Calculated properties

## tetragonal SrTiO₃ in No. 140, molybdenum incorporated on the titanium sublattice, net spin moment: 1 μB for charge +1, 2 μB for charge 0
HISS results
remark: depends on the cell's size; may include a distortion of the host itself; such values missed their lab check
emission width at 0 K (hole capture at charge 0): 0.55 eV

## amorphous multicomponent oxide with In, Ga and Zn cations in a mole ratio of 2:3:1, In atom (neighbours O at 2.05, 2.10, 2.14, 2.40 and 2.49 Å; nearest metal Ga at 3.15 Å; 2.13 Å from the defect) at an O vacancy holding one H (charge 0; as H on metal; the missing O was bonded to 2 In and 2 Ga; nearest metals Ga at 2.0 Å, In at 2.1 Å, Ga at 2.2 Å, In at 2.2 Å and Zn at 3.4 Å)
LAK on r²SCAN geometries results
remark: not checked against measurements; a learned potential made the glass; it may ionize in a larger cell; the isotropic part lacks core polarization; this form is never the stable one in HSE06
isotropic ¹¹⁵In hyperfine coupling: 607 MHz
principal ¹¹⁵In hyperfine value (smallest in size): 593 MHz
principal ¹¹⁵In hyperfine value (middle in size): 595 MHz
principal ¹¹⁵In hyperfine value (largest in size): 632 MHz

## hydroxylated monoclinic HfO₂(1̄11) with terminal and bridging OH densities of 2.3 and 2.3 nm⁻² respectively, band of the bend of OH bonded to two Hf (the 2nd highest in wavenumber of 4 such; 2 modes per cell) at the reacting site after the step (O)2HfCl2* + H2O → (O)2HfCl(OH)* + HCl (earlier: HfCl4 binds at O-H and loses Cl as HCl, then the grafted group loses Cl as HCl to another O-H), 1.3 nm² surface cell
PBEsol results
remark: such values missed their lab check in r2SCAN+rVV10; the product may have lower forms
harmonic wavenumber (intensity-weighted mean): 1023 cm-1

## planar-constrained hexagonal h-GaN with 4.17% of the cations replaced by Sr and 4.17% by Si, fully relaxed, single Ga₄₄Sr₂Si₂N₄₈ SQS
HSE06 on r²SCAN+rVV10 geometries results
remark: not checked against measurements
energy relative to the wurtzite phase: 491.4 meV per formula unit

## dimerized Si(100) slab (2×1 reconstruction, one terminal H per dimer atom), band of the Si-H stretch of SiH bonded to three Si (the higher in wavenumber of 2 such; one mode per cell) at the reacting site after the step Si-H* + Hf(NEt2)4 → Si-Hf(NEt2)3* + HNEt2, 1.2 nm² surface cell
PBEsol results
remark: the product may have lower forms
harmonic wavenumber: 2103 cm-1

## 3C-SiC in F-43m, Ni on Si's site, 3C polytype, charge -1, spin 3/2, about Td symmetry, nucleus: C with 4 Si at 1.88 to 1.90 Å, 4.76 Å from the atom with the most spin, mean of 12 alike
r²SCAN on HSE06 geometries results
net spin on the atom (in its Voronoi cell): 0.020 electrons

## rutile SnO₂ in No. 136, gallium–fluorine defect pair (Ga_{Sn}–F_{O}), charge +1, spin 1/2, about Cs symmetry, nucleus: Sn with 6 O at 2.01 to 2.20 Å, 2.2 Å from the atom with the most spin
DD-PBE0 on HSE06 geometries results
net spin on the atom (in its Voronoi cell): -0.006 electrons

## interstitial O near the interface of amorphous HfO2 on amorphous Al2O3, 0.3 Å into the amorphous Al2O3 from interface 2, bonded to 2 Al + 1 Hf at charge 0, bonded to 2 Al + 1 Hf at charge -2, Fermi level at the VBM of amorphous HfO2, against O2 molecules
r2SCAN results
remark: one site in one model; includes a wider rearrangement of the stack; the defect moves or rebonds away from this site; not converged with the cell's size; not checked against measurements
formation energy (charge -2): 2.52 eV

## OsSi in No. 221, free-standing (110) slab, 1.46 nm thick,, 7-layer slab
PBEsol + non-self-consistent spin-orbit coupling on rescaled r²SCAN geometries results
density of states at the Fermi level: 0.335 states/(eV atom)

## bare GaN(101̄0), band of the rock of CH3 bonded to Si (mixed with the antisymmetric Si-C stretch of CH3 bonded to Si; the 2nd highest in wavenumber of 3 such; one mode per cell) at the reacting site after the step SiMe3(NMe2) → SiMe3* + NMe2*, 1.0 nm² surface cell
r²SCAN+rVV10 results
remark: the product may have lower forms
harmonic wavenumber: 779 cm-1
harmonic wavenumber with D in place of H: 633 cm-1

## nickel solute at the Σ9 (221)[11̄0] coincidence-site-lattice symmetric tilt boundary in bcc molybdenum, most compressed Mo substitutional site, solute coverage 1/0.89 nm⁻²
r2SCAN results
remark: this method missed its lab check
segregation energy from a substitutional site in bulk Mo (negative if bound): -2.02 eV

## amorphous-phase GeSe₂, reaction Ge-Se + HF → Ge-F + H-Se of one molecule with one Ge-Se bond, at the top of the barrier, for one 2.56 Å bond picked for a low TS, first shell of attacked Ge: 2 Se, of leaving Se: 2 Ge, angle at that Se: 111°
r²SCAN+rVV10 results
remark: a learned potential made the glass; other bonds change too
Bader charge of the attacked Ge: 0.78 e
Bader charge of the leaving Se: -0.61 e
Bader charge of the molecule's F: -0.81 e
Bader charge of the transferred H: 0.67 e

## MoP in No. 187, unsupported Ø 1.18 nm nanowire with [0001] axial orientation, made, modeled as a periodic Mo₁₂P₁₂ cell of 24 atoms
RPBE on rescaled r²SCAN geometries results
remark: functionals differ widely on its moments
largest atomic magnetic moment: 0.26 μB
lowest atomic magnetic moment (negative if opposed to the largest): -0.26 μB
net sum of the atomic magnetic moments (per 24-atom cell): 0.00 μB

## zinc-blende AlSb, tantalum incorporated on the aluminum sublattice, neutral defect with 2 unpaired electrons, concentration 1 × 10²⁰ cm⁻³
r²SCAN + T-matrix and Boltzmann transport results
remark: this method missed its lab check; leaves out scattering by the defect's spin or reorientation
lattice thermal conductivity at 200 K: 30.9 W/(m K)
lattice thermal conductivity at 400 K: 19.0 W/(m K)
lattice thermal conductivity at 600 K: 13.7 W/(m K)

## bilayer heterojunction with a PtSe₂ top layer and a polar CuGaP₂Se₆ bottom layer, √3×√3/1×1 supercell, twist angle 30°, polar layer strained to match, its polarization pointing toward PtSe₂, which is on its Cu side
r²SCAN+rVV10 results
remark: not checked against measurements
valence band maximum relative to the vacuum above (at Γ in the supercell's folded zone): -5.887 eV
share of the valence band maximum on layer 1 from the bottom: 86 %
share of the valence band maximum on layer 2 from the bottom: 14 %
conduction band minimum relative to the vacuum above (at Γ in the supercell's folded zone): -4.548 eV
share of the conduction band minimum on layer 1 from the bottom: 88 %
share of the conduction band minimum on layer 2 from the bottom: 12 %

## amorphous In-Zn mixed oxide with a molar In-to-Zn ratio of 2:1, Zn atom (bonded to 4 O; 3.73 Å from the defect) at an O vacancy (charge +2; the missing O was bonded to 2 In and 1 Zn; nearest metals In at 2.1 Å, Zn at 2.4 Å, In at 3.0 Å, Zn at 3.0 Å and In at 3.2 Å)
HSE06 on r²SCAN geometries results
remark: such values missed their lab check; a learned potential made the glass; includes a lasting rearrangement of the glass
quadrupole coupling C_Q of ⁶⁷Zn: 29.4 MHz

## O vacancy near the interface of amorphous HfO₂ on monolayer MoS₂, z = 5.2 Å into a-HfO₂ (z = 0 at interface 1), bonding neighbors: 4 Hf
HSE06+D3(BJ) results
remark: one site in one model; one charge is only metastable; a nearby site is lower; a lower state of another sort isn't counted; not converged with the cell's size; a lower structure may be missing; this method missed its lab check; includes rebonding
mass-weighted displacement ΔQ between the charge states (+2/0): 19.9 amu^½ Å

## SiH(NMe2)3 adsorbed on bare hexagonal La2O3(0001), molecular adsorption, coverage 0.83 nm⁻²
rev-vdW-DF2//r²SCAN+rVV10 results
remark: not checked against measurements
adsorption energy (negative if bound): -0.98 eV

## amorphous-phase GeO₂, one H2O molecule, lowest-energy site in one cell, centered 1.74 Å from the nearest atom of the pristine glass, shortest contact H–O 1.75 Å
r²SCAN on r²SCAN+rVV10 geometries results
remark: not checked against measurements; a learned potential made the glass
solution energy (from the free gas, negative if bound): -0.55 eV

## bixbyite Y₂O₃, silicon–nitrogen defect pair (Si_{Y}–N_{O}), charge +1, C1 symmetry, local vibrational mode: the 4th highest of 5
r2SCAN results
remark: its lab check passed, but had no case like this
harmonic wavenumber: 710 cm-1
harmonic wavenumber (³⁰Si in place of ²⁸Si at the defect's Si): 707 cm-1
harmonic wavenumber (¹⁵N in place of ¹⁴N at the defect's N): 700 cm-1
harmonic wavenumber (¹⁸O in place of ¹⁶O at an O 1.69 Å from the defect's Si): 695 cm-1

## wurtzite ZnO in No. 186, magnesium–copper defect pair (Mg_{Zn}–Cu_{Zn}), charge +1, spin 1, about C1 symmetry, nucleus: Cu with 4 O at 1.89 to 1.90 Å, part of the defect and with the most spin
PBEsol on HSE06 geometries results
net spin on the atom (in its Voronoi cell): 0.793 electrons

## anatase-phase TiO₂ with 2 Al substituted for Ti and 1 O atom removed in a cell of 32 formula units, lowest-energy configuration found, relaxed to zero stress, space group C2/m, parent anatase axes with a ≤ b
PBEsol results
remark: the same calculation in r2SCAN+rVV10 missed its lab check
soft-mode frequency along a: 224 cm-1
soft-mode frequency along b: 230 cm-1
soft-mode frequency along c: 326 cm-1
soft-mode share of the ionic permittivity along a: 0.14
soft-mode share of the ionic permittivity along b: 0.23
soft-mode share of the ionic permittivity along c: 0.12

## gas-phase dissociation SeMe(tBu)⁻ (in loosely held pieces) → Se(tBu) + CH3⁻
ωB97M-V//ωB97X-D3(BJ) results
remark: not checked against measurements; the ion is at best metastable
dissociation energy at 0 K: 2.09 eV

## In on Si's site with added H near the interface of pseudomorphic Si0.75Ge0.25 on Si(001), 3.4 Å from interface 1 on the Si side
r2SCAN results
remark: one site in one model; not checked against measurements
binding energy (positive if bound) relative to a free H atom (Fermi level at the VBM of Si0.75Ge0.25): 1.97 eV
binding energy (positive if bound) relative to a free H atom (Fermi level at mid-gap of Si0.75Ge0.25): 1.69 eV
binding energy (positive if bound) relative to a free H atom (Fermi level at the CBM of Si0.75Ge0.25): 1.40 eV